First-principles data

surface reaction SiH$_{2}$Cl$_{2}$* → SiHCl$_{2}$* + H* on the (110) face of CsCl-type RuSi with mixed Ru–Si termination and 6.2 preadsorbed CO per nm², surface cell area 0.97 nm² / RPBE//rev-vdW-DF2 / reverse barrier height, E$_{b}$,rev, from products at infinite separation on the surface: 0.94 eV / apparent activation energy relative to the gas-phase reactant: 0.98 eV / TS energy shift, covered minus clean surface, gas-referenced: 1.44 eV
capacitor at V = 0 (film: wurtzite Al$_{0.75}$Y$_{0.25}$N (0001), both electrodes: ZrN (111) with N termination), thickness: 8 cation planes, alloy ordering: zigzag chains of the minority cation, electrodes: B1 ZrN strained to the film, domain state: single / HSE06 band edges on the r²SCAN+rVV10 line-up (remark: this method missed its lab check; an electrode reconstructed; an interface reacted) / n-type Schottky barrier with polarisation pointing away from the interface: 2.86 eV / conduction-band offset from the electrode Fermi level (P toward the interface): 2.02 eV / hole Schottky barrier height with polarization pointing away from the interface: 1.21 eV / hole SBH at the interface on the head side of the polarization vector: 2.06 eV
2H-WSe$_{2}$, (H$_{i}$–Cl$_{Se}$) defect complex, 2H polytype, at the measured lattice, charge -1, Cs symmetry, local vibrational mode: the 3rd highest of 3 / DFT-r2SCAN / Δω$_{harm}$ (H→D at the defect): -236.3 1/cm / harmonic H/D frequency ratio with the defect's H replaced by D: 1.404
cubic Co in Fm-3m, adsorbed O* on the (111) facet, vicinal (332) face without reconstruction, 11.3 Å terraces separated by close-packed B ledges (triangular microfacets), one O per 7.3 Å of ledge, occupying an fcc hollow at the centre of the terrace and bonding to 3 terrace Co / DFT-PBEsol / Δz above the unrelaxed top layer of the terrace: 1.18 angstrom / nearest O–Co separation: 1.83 angstrom
gaseous MoCl5(NHtBu), name: (tert-butylamido)pentachloromolybdenum / PBE0-D3(BJ)//ωB97X-D3(BJ) (remark: not checked against measurements; the neutral has a lower form; this method's vertical and adiabatic electronic energies are in an impossible order, so at least one is poor) / adiabatic electron affinity (anion is a weakly bound complex of fragments): 4.91 eV
amorphous gallium-zinc oxide (1:2 Ga:Zn), Zn atom (neighbours O at 1.82, 1.84 and 1.97 Å; nearest metal Zn at 2.75 Å; 2.13 Å from the defect) at an O vacancy (charge +2; the missing O was bonded to 2 Ga and 2 Zn; nearest metals Zn at 2.1 Å, Ga at 2.5 Å, Ga at 2.6 Å, Ga at 2.6 Å and Zn at 2.7 Å) / DFT-r2SCAN (remark: not checked against measurements; a learned potential made the glass; without the cell's charged background, about 0.2 eV higher per unit of positive charge; with the core hole its sign may differ) / initial-state Zn 1s core-level shift (CLS) from the mean Zn binding energy in the defect-free film: 0.39 eV / initial-state Zn 1s core-level binding energy shift relative to the same atom in the defect-free structure: 0.43 eV
bare (111)-oriented iridium surface, surface Ir atom (bonded to 9 Ir, and to C of the adsorbate; 0.1 Å above the adsorbate-free surface's top heavy atom) beside the adsorbed product of the step Cu(acac)2 → Cu(acac)* + acac*, adsorbate coverage of 0.98 per nm² / r²SCAN on r²SCAN+rVV10 geometries (remark: the product may have lower forms) / net Bader charge of the iridium atom in the ground state: 0.04 e / Bader charge of Ir with the core hole (hole charge included): -0.12 e
gas-phase formation of Ta(PH$_{2}$)F$_{4}$ and HF from TaF$_{5}$ and PH$_{3}$ by protonolysis / PW6B95-D3(BJ)//ωB97X-D3(BJ) (remark: the same calculation in ωB97M-V missed its lab check on activation energies; the saddle lies below the separated products) / enthalpy of activation at 298 K (singlet pathway, from separated reactants): 115.5 kJ mol⁻¹
Ge DB (Ge_2Si back-bonded) near SiO$_{2}$/relaxed Si$_{0.25}$Ge$_{0.75}$(001), 0.5 Å into the Si0.25Ge0.75 from interface 2, total charge +1, reaction: Ge-H → bare Ge + H in a nearby bond / HISS (remark: one path at one site in one model; a carrier stays in the bands, so the reacting atoms have another charge; the same calculation in HSE06 missed its lab check) / ΔE$_{rxn}$: 1.60 eV
polar orthorhombic (Pca21) HfO2 with uncompensated vacancies on 3.12% of the O sites, clamped to the polar phase's (001) plane at +2% biaxial strain, in its own lowest orientation, Hf32O62 cell / r²SCAN+rVV10 / V/N$_{cation}$: 33.77 Å^3 / mean biaxial stress (tension positive): 7.1 GPa
clean anatase TiO$_{2}$(101), surface Ti atom (bonded to 5 O, and to Cl of the adsorbate; 0.8 Å below the adsorbate-free surface's top heavy atom; one of 3 alike) beside intact adsorbed HfCl4, adsorbate coverage of 0.86 per nm² / r²SCAN ΔSCF on r²SCAN+rVV10 geometries (remark: its lab check passed, but had no case like this; less sure for a transition metal in a compound) / Ti 2p3/2 initial-state shift vs. the substrate line: -0.01 eV
pristine InAs(110) surface, etch step (*As)2(*AsH)InBr → the surface without it + InBr(g) (InBr leaving; once the site has reacted with 1 HBr), 1.57 nm² surface cell / RPBE//r²SCAN+rVV10 (remark: not checked against measurements) / reaction energy with the separated products as the final state: 1.25 eV
cubic Si in Fd-3m, interstitial Zn at the perfect screw dislocation, Burgers vector 1/2⟨110⟩, line along ⟨110⟩, core structure: glide set, reconstructed with a double period, one defect per 15.4 Å of line / HSE06 on r²SCAN geometries (remark: the same calculation in r2SCAN missed its lab check; the clean core has a lower form, which was corrected for) / defect–dislocation binding energy at midgap E$_{F}$, q = 0 at the core and q = +1 in the bulk, positive for attraction: 1.42 eV / binding energy to the dislocation in charge state +2 (positive = attractive): 0.97 eV / binding energy to the dislocation in charge state +1 (positive = attractive): 1.14 eV / binding energy to the dislocation in charge state 0 (positive = attractive): 1.59 eV
cubic SrTiO3 (Pm-3m) with Zr on 6.25% of the Ti sites (1.0×10²¹ cm⁻³), periodic array of neutral dopants, at the undoped r2SCAN lattice, no spin-orbit coupling / TASK on r²SCAN geometries (remark: the same calculation in HSE06 missed its lab check; forms that distort the whole host were lower) / theoretical bandgap shift upon doping, measured between the host-like band edges: 0.068 eV
amorphous 2:3:1 indium-gallium-zinc oxide, O atom (bonded to 3 In and 1 Ga; 3.01 Å from the defect) at an O vacancy (charge 0; the missing O was bonded to 2 In and 2 Ga; nearest metals Ga at 1.7 Å, In at 1.9 Å, Ga at 2.6 Å, In at 2.7 Å and Ga at 3.6 Å) / HSE06 on r²SCAN geometries (remark: such values missed their lab check; a learned potential made the glass) / ¹⁷O C_Q: -3.37 MHz
rearranged form of bare monoclinic HfO2(001), then modified (O replaced by 2 Cl: 5.7 per nm²), recoil ejection of HfCl4 from the surface, kick along the outward normal to the group HfCl4 as a whole with ligands that it shared with its neighbours, which has 2 Hf-O and 3 Cl-Hf bonds to the surface and whose Hf lies 2.26 Å below the highest atom, 1.06 nm² cell at 0 K / DFT-r2SCAN (remark: not checked against measurements) / energy cost of removing a neutral HfCl$_{4}$ group with both fragment and surface held rigid: 8.60 eV
GeH$_{4}$ on suspended monolayer hexagonal BN, coverage 0.74 × 10¹⁴ cm⁻², molecular state / r²SCAN+rVV10 / net Bader charge of the adsorbate: 0.00 e / ΔE$_{vac}$ on adsorption: 0.02 eV
alpha-quartz SiO$_{2}$ in P3$_{2}$21, (P$_{Si}$–B$_{Si}$) defect complex, M$_{tot}$ = 1 μ_B at q = -1, M$_{tot}$ = 0 μ_B at q = -2, metastable state at q = -1 / DFT-r2SCAN (remark: one charge is never the lowest (negative U); the pair isn't bound at some charges) / configuration-coordinate difference ΔQ between the q = -1 and q = -2 equilibrium geometries: 7.61 amu^½ Å / largest atomic displacement between the -1 and -2 charge states: 1.28 angstrom
GaAs(100)-(2×2), ending in As-S pairs, recoil ejection of Ga from the surface, 0 K, 1.28 nm² cell, one trajectory: Ga kicked outward along the normal with 9.38 eV, 3 Ga-As and 1 Ga-S bonds to the surface, 1.50 Å below the topmost atom / r²SCAN molecular dynamics / potential energy gain after 10.19 fs: 0.93 eV / potential energy gain after 21.97 fs: 2.59 eV / potential energy gain after 35.38 fs: 3.28 eV / potential energy gain after 47.48 fs: 3.44 eV / potential energy gain after 62.59 fs: 3.59 eV / potential energy gain after 78.1 fs: 3.90 eV
amorphous 3:2:1 indium-gallium-zinc oxide, O atom (bonded to 3 In at 2.09 to 2.14 Å), sample 4, generated by quenching, no defect introduced / HSE06 on r²SCAN geometries (remark: such values missed their lab check; a learned potential made the glass) / ¹⁷O C_Q: 5.05 MHz
the reaction SiHCl3* → SiCl3* + H* on Si-terminated TaSi2(10-12) precovered with 17.7 Ta per nm², 1.53 nm² cell / RPBE//rev-vdW-DF2 (remark: an adsorbed state may be short-lived; it may split as it lands; the layer has a lower arrangement that the search missed; the surface itself rearranges; the path may rise further; only an estimate, as no saddle converged) / intrinsic activation energy of the surface step, from the adsorbed reactant: 0.35 eV
perovskite BaTiO$_{3}$ supercell of 8 formula units with 2 Ti replaced by In and 1 O removed, lowest-energy config. found, stress = 0, SG P1, pseudocubic a ≤ b ≤ c / DFT (LDA) (remark: the same calculation in PBEsol on the r2SCAN+rVV10 structure missed its lab check) / electronic contribution to the permittivity along a: 5.45 / ε$_{∞}$ along b: 5.45 / optical dielectric constant along the c axis: 5.24
wurtzite GaN, (F$_{N}$–Be$_{Ga}$) defect complex, total magnetization (μB): 1 for q = 0, 0 for q = -1 / DFT-r2SCAN (remark: one charge is never the lowest (negative U); such values missed their lab check) / structural relaxation energy of the q = 0 state from the atomic positions of the q = -1 state: 1.05 eV / S (q = 0, from the q = -1 geometry): 43 / effective phonon energy at charge 0, 0/-1 configuration coordinate: 22 meV / structural relaxation energy of the q = -1 state from the atomic positions of the q = 0 state: 0.86 eV / S (q = -1, from the q = 0 geometry): 27 / effective phonon energy at charge -1, 0/-1 configuration coordinate: 28 meV
reaction TiI4(g) + 5 SiH4(g) → TiSi2(s) + 3 SiH3I(g) + 11/2 H2(g) + 1/2 I2(g) / CCSD(T) with measured sublimation enthalpies and rev-vdW-DF2's formation energy of the solid / change in enthalpy on reaction, ΔH, at 298 K: -0.06 eV
amorphous gallium-zinc oxide (5:1 Ga:Zn), Ga atom (bonded to 4 O; 2.86 Å from the defect) at interstitial H (charge +1; as a hydroxyl; nearest metals Ga at 2.4 Å, Zn at 2.5 Å, Zn at 2.5 Å, Ga at 2.6 Å and Ga at 2.8 Å) / DFT-r2SCAN (remark: such values missed their lab check; a learned potential made the glass) / ⁷¹Ga C_Q: 12.1 MHz / asymmetry parameter of the nuclear quadrupole interaction: 0.33
N$_{2}$H$_{4}$* → NH$_{2}$NH* + H* on Ru(10-15) with 2.4 nm⁻² of preadsorbed N,N'-dimethylacetamidinate, 1.69 nm² cell, Me-amd: N,N'-dimethylacetamidinate / harmonic transition-state theory on r²SCAN+rVV10//rev-vdW-DF2 (remark: the same calculation in rev-vdW-DF2 missed its lab check on clean surfaces' barriers; the barrier may be too high, as the path starts above the reactants' lowest state) / log10 k$_{f}$(200 °C) in s⁻¹: 6.5 / log10 k$_{f}$(300 °C) in s⁻¹: 7.7 / log10 k$_{f}$(400 °C) in s⁻¹: 8.6 / base-10 logarithm of the per-site reverse rate constant in s⁻¹ at 300 °C and unit coverages: 2.4
3C-SiC, point defect Be$_{Si}$, total magnetization (μB): 1 for q = -1, 0 for q = -2 / HSE06 + one-dimensional multiphonon theory (remark: from an extrapolated curve; other routes probably dominate; such values missed their lab check badly, and real capture can be far faster) / hole capture cross-section σ$_{p}$ at 300 K via direct multiphonon emission, defect charge q = -2 before capture: 7.5e-15 cm² / hole capture cross-section σ$_{p}$ at 450 K via direct multiphonon emission, defect charge q = -2 before capture: 7e-15 cm² / hole capture coefficient C$_{p}$ at 300 K by direct multiphonon capture, initial charge state -2: 6.6e-08 cm³/s / activation energy of the hole capture cross section near 300 K for charge state -2: -0.01 eV
aqueous [Ni(C2H2N3)(C2H3N3)(H2O)4]⁺, octahedral, triplet, ligand bound by 2 ring N, protonated at ring N; ligand, in any protonation state: 1,2,4-triazole / B3LYP-D4/C-PCM with no outer waters / bond distance d(O–H) for the H with the most positive atomic charge: 0.971 angstrom / ZPE correction: 553.2 kJ mol⁻¹ / co-ordination number of the nickel centre: 6
cubic W in Im-3m, As randomly substituted for W, 3.0 for every 100 atomic sites of the perfect crystal / r²SCAN on PBEsol geometries / Fermi-level DOS per atom: 0.40 states/(eV atom)
Si$_{0.5}$Ge$_{0.5}$(100) passivated with OH on the Si end and H on the Ge end of every dimer, switching sides from one dimer to the next in the row, I atom (in H2ISi; bonded to Si; accepting an H bond from O) of reacted SiH2I2 (split into H2ISi (on Ge) and I (on Si)), adsorbate coverage of 0.82 per nm² / HSE06 ΔSCF on r²SCAN+rVV10 geometries (remark: not checked against measurements; one random arrangement of the alloy; other products may be lower) / I 3d5/2 XPS chemical shift referenced to the I atom bonded to Si in the free SiH$_{2}$I$_{2}$ molecule: -1.91 eV
gas-phase dissociation VHEt3⁻ → VHEt2 + C2H5⁻ / ωB97M-V//ωB97X-D3(BJ) (remark: not checked against measurements) / ΔE$_{diss}$(0 K): 3.71 eV
[Co(C$_{5}$H$_{7}$O$_{2}$)(OH)(H$_{2}$O)$_{3}$]+ in water, octahedral, singlet, ligand bound by 2 carbonyl O; ligand, in any protonation state: acetylacetonate / B3LYP-D4/C-PCM with 12 explicit outer waters / mean Co–O(carbonyl) bond length: 1.870 angstrom / mean Co–OH bond distance: 1.876 angstrom / mean bond length ⟨Co–O$_{w}$⟩: 1.966 angstrom / number of hydrogen bonds accepted from the solute by outer-shell water molecules: 7 / number of hydrogen bonds donated to the solute by outer-shell water molecules: 4